transition-state theory on r²SCAN on r²SCAN+rVV10 geometries gives one NO molecule in amorphous SiOCN with 11% H (modelled as Si40O40N18C10H14) (remark: not checked against measurements; the glass is a bond-switching model; the search can miss sites where the gas takes an electron or reacts; uncertain by an order of magnitude or more; a real film may be far more permeable; in some cells the top is approximate, as no saddle converged, or the gas only turns or shifts at the saddle) a median log10 gas permeability over 5 cells (mol·m⁻¹·s⁻¹·Pa⁻¹, dilute limit, 200 °C) of -22.8 and a median log10 gas permeability over 5 cells (mol·m⁻¹·s⁻¹·Pa⁻¹, dilute limit, 400 °C) of -20.5.
transition-state theory on r²SCAN+rVV10 predicts that one NH3 molecule in amorphous SiOC (9 at.% C, no H, modeled as Si42C10O64) (at the bottleneck of one simulation cell, within a ring of 9 Si, 2 C and 7 O, centered 1.57 Å from the nearest atom of the unperturbed glass, shortest contact H···O 1.70 Å) (remark: not checked against measurements; the glass is a bond-switching model; may hold only below about 10^-3 Pa; for the intact gas, which may also react with the glass; uncertain by an order of magnitude or more; a real film may be far more permeable) has a log_10 of the 25 °C dilute-gas permeability through that cell, expressed in mol s⁻¹ m⁻¹ Pa⁻¹ of -48.8.
transition-state theory on r²SCAN+rVV10 gives one CH4 molecule in low-k organosilicate glass (SiCOH) with a 1:1 CH3:Si ratio (Si22C22O33H66 supercell) (remark: not checked against measurements; the glass is a bond-switching model; uncertain by an order of magnitude or more; a real film may be far more permeable; in some cells what the saddle joins is unconfirmed, or the top is approximate, as no saddle converged, or the gas only turns or shifts at the saddle, or a lower path may be missing, or one of the path's saddles is unconfirmed, so the barrier may be too low) a median log10 gas permeability over 5 cells (mol·m⁻¹·s⁻¹·Pa⁻¹, dilute limit, 25 °C) of -20.0, a median log10 gas permeability over 5 cells (mol·m⁻¹·s⁻¹·Pa⁻¹, dilute limit, 200 °C) of -17.8 and a median log10 gas permeability over 5 cells (mol·m⁻¹·s⁻¹·Pa⁻¹, dilute limit, 400 °C) of -16.6.
transition-state theory on r²SCAN+rVV10 predicts that one H2 molecule in organosilica glass (SiCOH) with Si:CH3 = 3:1 (model composition Si30C10O55H30) (closest guest–host pair H···H at 2.19 Å, in one cell's bottleneck centred 2.01 Å from the nearest atom of the glass without the guest) (remark: not checked against measurements; the glass is a bond-switching model; uncertain by an order of magnitude or more; a real film may be far more permeable) has a log_10 of the 25 °C dilute-gas permeability through that cell, expressed in mol s⁻¹ m⁻¹ Pa⁻¹ of -13.5, a log_10 of the 200 °C dilute-gas permeability through that cell, expressed in mol s⁻¹ m⁻¹ Pa⁻¹ of -12.9 and a log_10 of the 400 °C dilute-gas permeability through that cell, expressed in mol s⁻¹ m⁻¹ Pa⁻¹ of -12.6.
transition-state theory on r²SCAN+rVV10 predicts that one Ar atom in SiBCN glass (H atomic fraction 8%, model stoichiometry Si28B24N54C8H10) (bottleneck ring of one model cell (3 Si, 4 B, 1 C, 6 N), center-to-nearest-atom distance 1.37 Å in the undisturbed glass, minimum contact distance 2.17 Å (Ar···H)) (remark: not checked against measurements; the glass is a bond-switching model; uncertain by an order of magnitude or more; a real film may be far more permeable) has a log_10 of the 200 °C dilute-gas permeability through that cell, expressed in mol s⁻¹ m⁻¹ Pa⁻¹ of -40.1 and a log_10 of the 400 °C dilute-gas permeability through that cell, expressed in mol s⁻¹ m⁻¹ Pa⁻¹ of -32.4.
transition-state theory on PBE0-D3(BJ) on r²SCAN+rVV10 geometries predicts that one triplet O2 molecule in densified a-SiO2 (remark: not checked against measurements; the glass is a bond-switching model; the search can miss sites where the gas takes an electron or reacts; uncertain by an order of magnitude or more; a real film may be far more permeable; in some cells a lower path may be missing) has a median log10 gas permeability over 5 cells (mol·m⁻¹·s⁻¹·Pa⁻¹, dilute limit, 25 °C) of -46.2, a median log10 gas permeability over 5 cells (mol·m⁻¹·s⁻¹·Pa⁻¹, dilute limit, 200 °C) of -34.9, a median log10 gas permeability over 5 cells (mol·m⁻¹·s⁻¹·Pa⁻¹, dilute limit, 400 °C) of -29.1 and a median log10 gas permeability over 5 cells (mol·m⁻¹·s⁻¹·Pa⁻¹, dilute limit, 900 °C) of -23.1.
transition-state theory on r²SCAN+rVV10 gives one CO2 molecule in amorphous Si28B6P4O75 (BPSG, 3 B : 2 P : 14 Si) (at the bottleneck of one cell, ring of 6 Si, 2 B and 8 O atoms, centered 2.46 Å from the nearest atom of the unperturbed glass, shortest contact O–O 2.51 Å) (remark: not checked against measurements; the glass is a bond-switching model; may hold only below about 10^4 Pa; uncertain by an order of magnitude or more; a real film may be far more permeable) a log_10 of the 25 °C dilute-gas permeability through that cell, expressed in mol s⁻¹ m⁻¹ Pa⁻¹ of -29.6.
transition-state theory on r²SCAN+rVV10 predicts that one NO molecule in Si27C18O45H54 model of organosilicate glass (SiCOH) with a methyl-to-silicon ratio of 2:3 (at the bottleneck of one simulation cell, centered 1.71 Å from the nearest atom of the unperturbed glass, shortest guest–host contact O···H 2.52 Å) (remark: not checked against measurements; the glass is a bond-switching model; the search can miss sites where the gas takes an electron or reacts; what the saddle joins is unconfirmed; the top is approximate, as no saddle converged; uncertain by an order of magnitude or more; a real film may be far more permeable) has a log_10 of the 25 °C dilute-gas permeability through that cell, expressed in mol s⁻¹ m⁻¹ Pa⁻¹ of -16.2, a log_10 of the 200 °C dilute-gas permeability through that cell, expressed in mol s⁻¹ m⁻¹ Pa⁻¹ of -15.6 and a log_10 of the 400 °C dilute-gas permeability through that cell, expressed in mol s⁻¹ m⁻¹ Pa⁻¹ of -15.2.
transition-state theory on r²SCAN+rVV10 gives one H2 molecule in a-C:H (36 at.% H, C96H54) (one simulation cell's bottleneck, ring of 23 C atoms, centered 1.64 Å from the closest atom of the pristine glass, closest contact H···H = 1.73 Å) (remark: this method missed its lab check on average over such films; the glass is a bond-switching model; uncertain by an order of magnitude or more; a real film may be far more permeable) a log_10 of the 25 °C dilute-gas permeability through that cell, expressed in mol s⁻¹ m⁻¹ Pa⁻¹ of -27.3, a log_10 of the 200 °C dilute-gas permeability through that cell, expressed in mol s⁻¹ m⁻¹ Pa⁻¹ of -22.2 and a log_10 of the 400 °C dilute-gas permeability through that cell, expressed in mol s⁻¹ m⁻¹ Pa⁻¹ of -19.5.
transition-state theory on PBE0-D3(BJ) on r²SCAN+rVV10 geometries gives one H2O molecule in non-crystalline SiCN hydrogenated to 39 at.% H (cell formula Si36N22C28H54) (remark: not checked against measurements; the glass is a bond-switching model; for the intact gas, which may also react with the glass; uncertain by an order of magnitude or more; a real film may be far more permeable) a median log10 gas permeability over 5 cells (mol·m⁻¹·s⁻¹·Pa⁻¹, dilute limit, 200 °C) of -15.9 and a median log10 gas permeability over 5 cells (mol·m⁻¹·s⁻¹·Pa⁻¹, dilute limit, 400 °C) of -15.6.
transition-state theory on r²SCAN+rVV10 predicts that one Cl2 molecule in phosphosilicate glass (PSG) with P:Si = 1:8 (Si32P4O74 model) (at the bottleneck of one simulation cell, centered 1.71 Å from the nearest atom of the unperturbed glass, shortest guest–host contact Cl···O 2.73 Å) (remark: not checked against measurements; the glass is a bond-switching model; the gas only turns or shifts at the saddle; uncertain by an order of magnitude or more; a real film may be far more permeable) has a log_10 of the 25 °C dilute-gas permeability through that cell, expressed in mol s⁻¹ m⁻¹ Pa⁻¹ of -45.5, a log_10 of the 200 °C dilute-gas permeability through that cell, expressed in mol s⁻¹ m⁻¹ Pa⁻¹ of -34.7, a log_10 of the 400 °C dilute-gas permeability through that cell, expressed in mol s⁻¹ m⁻¹ Pa⁻¹ of -29.2 and a log_10 of the 900 °C dilute-gas permeability through that cell, expressed in mol s⁻¹ m⁻¹ Pa⁻¹ of -23.5.
transition-state theory on r²SCAN+rVV10 gives one NH3 molecule in organosilicate glass (SiCOH) with 25% of its bridges as Si-CH2-Si (Si32C16O48H32 model) (at the bottleneck of one simulation cell, centered 1.67 Å from the nearest atom of the unperturbed glass, shortest guest–host contact H···O 2.08 Å) (remark: not checked against measurements; the glass is a bond-switching model; uncertain by an order of magnitude or more; a real film may be far more permeable) a log_10 of the 200 °C dilute-gas permeability through that cell, expressed in mol s⁻¹ m⁻¹ Pa⁻¹ of -15.8 and a log_10 of the 400 °C dilute-gas permeability through that cell, expressed in mol s⁻¹ m⁻¹ Pa⁻¹ of -15.4.
transition-state theory on r²SCAN+rVV10 gives one He atom in amorphous SiO2 network averaging 1/6 OH group per Si atom (model stoichiometry Si36O75H6) (bottleneck of one cell, ring atoms: 11 Si and 11 O, center to nearest atom of unperturbed glass: 1.54 Å, shortest contact: 1.78 Å for He–H) (remark: not checked against measurements; the glass is a bond-switching model; uncertain by an order of magnitude or more; a real film may be far more permeable) a log_10 of the 25 °C dilute-gas permeability through that cell, expressed in mol s⁻¹ m⁻¹ Pa⁻¹ of -17.4, a log_10 of the 200 °C dilute-gas permeability through that cell, expressed in mol s⁻¹ m⁻¹ Pa⁻¹ of -15.8 and a log_10 of the 400 °C dilute-gas permeability through that cell, expressed in mol s⁻¹ m⁻¹ Pa⁻¹ of -15.0.
transition-state theory on r²SCAN+rVV10 predicts that one Kr atom in hydrogenated amorphous silicon nitride (SiN:H) with 20% H (modelled as Si44N62H26) (at one cell's bottleneck, in a ring of 7 Si and 7 N atoms, centred 1.42 Å from the nearest atom of the undisturbed glass, closest contact Kr to H 2.19 Å) (remark: not checked against measurements; the glass is a bond-switching model; bonds of the glass change; uncertain by an order of magnitude or more; a real film may be far more permeable) has a log_10 of the 25 °C dilute-gas permeability through that cell, expressed in mol s⁻¹ m⁻¹ Pa⁻¹ of -93.2, a log_10 of the 200 °C dilute-gas permeability through that cell, expressed in mol s⁻¹ m⁻¹ Pa⁻¹ of -64.0 and a log_10 of the 400 °C dilute-gas permeability through that cell, expressed in mol s⁻¹ m⁻¹ Pa⁻¹ of -49.2.